Computed values

| Formula | Symmetry | System | Method | Remark | Result |
|---|---|---|---|---|---|
| gaseous SeH(iPr) | - | name: hydrido(isopropyl)selenium | binary-encounter-Bethe (BEB) theory on Hartree-Fock orbitals with an ωB97M-V threshold | this method missed its lab check | maximum total ionisation cross section by electron impact 12.6 Å² |
| hexagonal lanthana | - | aluminum-aluminum pair (Al_La–Al_La), charge 0, Ci but nearly C2h symmetry, local vibrational mode: the 5th highest of 7, mostly of atoms other than the defect's Al and Al | r²SCAN | - | mode kinetic energy fraction on O at 1.81 Å from the defect Al atom (higher value of 2 such neighbors) 0.44; fractional contribution to the mode's kinetic energy from the smaller contributor of 2 oxygen atoms 1.81 Å from the defect's aluminum 0.44; proportion of the vibrational mode's kinetic energy carried by an O neighbour 1.77 Å away from the Al of the defect (greatest share of 4 such neighbours) 0.03; fractional contribution to the mode's kinetic energy from the 2nd largest contributor of 4 oxygen atoms 1.77 Å from the defect's aluminum 0.03; proportion of the vibrational mode's kinetic energy carried by an O neighbour 1.77 Å away from the Al of the defect (3rd greatest share of 4 such neighbours) 0.02; E_kin(atom)/E_kin(mode) for O at 1.77 Å from the defect Al (rank 4 of 4 such atoms, largest share first) 0.02 |
| thermal ALD of NiAl on Al-terminated NiAl(100) from Ni(CO)4, then AlH(CH3)2 | - | doses: 10 Pa for 2 s then 100 Pa for 10 s, with 5 s purges | a mean-field microkinetic model on r²SCAN+rVV10//rev-vdW-DF2 (worse than guessing on published processes) | this model missed its lab check; growth from the precursor alone may be false; the model has no sink for the precursor's carbon, so any that stays limits growth; saturation is unsure, as dense layers rebuild the surface; the cycles deposit an excess of the co-reactant's metal, with solid Al2O3 favoured; the co-reactant alone keeps depositing its own metal | net Al loading per cycle at T = 400 °C 1e+06 atoms/nm²; net Ni loading per cycle at T = 400 °C 0.00 atoms/nm² |
| interstitial H near the a-Al₂O₃/a-SiO₂ interface | - | amorphous SiO₂ layer, 0.7 Å away from interface 1, bonded to 1 oxygen when the charge is +1 and to 2 aluminum when it is -1 | HSE06 | one site in one model; its depth differs with its charge; this method missed its lab check; includes rebonding | configuration coordinate displacement ΔQ for the +1/-1 transition 12.4 amu^½ Å |
| Si–C bond cleavage in the SiC or SiCO cluster model Si(OH)₃-CH₂SiH₃ by HF in aqueous solution | - | 3 further explicit waters, etchant at 1 mol/L, a second alternative to the lowest path found, direct path with no adduct | ωB97M-V/C-PCM//B3LYP-D4 | this method missed its lab check | effective activation Gibbs energy at 25 °C (maximum rise above the lowest preceding minimum, reactants included) 168.2 kJ/mol |
| monoclinic zirconium dioxide | P2₁/c, #14 | silver-for-zirconium substitution (Ag_Zr), charge 0, spin 1/2, about C1 symmetry, nucleus: O with 3 Zr at 2.08 to 2.18 Å and 1 O at 2.36 Å, 2.36 Å from the atom with the most spin | HSE06 | a lower, rearranged state exists | isotropic ¹⁷O HFCC -35.8 MHz; anisotropic ¹⁷O hyperfine coupling constant b (A∥ = a + 2b) -29.6 MHz; CQ(¹⁷O) -2.36 MHz; EFG asymmetry parameter η 0.38; spin density integrated over the atom's Voronoi cell 0.176 electrons; s-projected spin magnetization within the atom's PAW sphere 0.006 electrons |
| amorphous In-Ga-Zn oxide (In:Ga:Zn = 1:3:6) | - | O atom (bonded to 1 In and 2 Ga; to 1 In, 2 Ga and 1 Zn without the defect; 3.69 Å from the defect) at interstitial H (charge +1; as a hydroxyl; nearest metals Zn at 2.3 Å, Zn at 2.4 Å, Zn at 2.5 Å, Zn at 2.6 Å and In at 2.8 Å) | r²SCAN | not checked against measurements; a learned potential made the glass; includes a lasting rearrangement of the glass; without the cell's charged background, about 0.2 eV higher per unit of positive charge; with the core hole its sign may differ | O 1s XPS binding energy shift (initial-state approximation) referenced to the mean of all O sites in the defect-free film -0.38 eV; defect-induced initial-state shift in the O 1s binding energy of the same atom -0.37 eV |
| a-InGaZnO (In:Ga:Zn = 2:3:1) | - | Ga atom (bonded to 5 O; 3.93 Å from the defect) at an O vacancy (charge 0; the missing O was bonded to 1 In, 2 Ga and 1 Zn; nearest metals In at 1.6 Å, Ga at 1.7 Å, Ga at 2.3 Å, Zn at 2.8 Å and Ga at 3.4 Å) | LAK on r²SCAN geometries | such values missed their lab check; a learned potential made the glass | quadrupole interaction constant C_Q of the ⁷¹Ga nucleus -13.2 MHz |